Calculated properties

With GGA-PBE, we obtain for MgSiO₃(100) surface (space group C2/m) (15.5 Å film) an ionization potential (IP) of 6.50 eV.
Calculations on a two-dimensional crystal of Ge₂Sb₄SeTe₇ (space group Cm) (1 layer) with rVV10 (remark: doubtful) yield an ionization potential (IP) of 5.30 eV.
With r²SCAN+rVV10, we obtain for a two-dimensional crystal of MoSSe (space group P3̄m1) (1 layer) (remark: doubtful) an ionization potential (IP) of 6.21 eV.
Calculations on a two-dimensional crystal of InGaSSe (space group R3m) (2 layers) with HSE06@PBE (remark: doubtful: the k-points may have missed a band edge, or a crossing of bands) yield an ionization potential (IP) of 6.31 eV.
With rSCAN, we obtain for a sheet of Bi2Sb4Te9 an ionization potential (IP) of 5.32 eV.
With LDA, we obtain for SiGe(110) surface (space group Imm2) (10.3 Å film, hydrogen-capped) an ionization potential (IP) of 4.55 eV.
Calculations on the (100) surface of In5As2Sb3 (space group I-4m2) (4.6 Å film) with LDA yield an ionization potential (IP) of 4.98 eV.
Calculations on a sheet of 2H-WSSe (space group P63mc) (1 layer) with rev-vdW-DF2 (remark: doubtful) yield an ionization potential (IP) of 5.17 eV.